Simulation summary

Task: estimate the TASK result for LiCd2GaS4 [I-42m, No. 121].
Answer: calculated electronic band gap 3.53 eV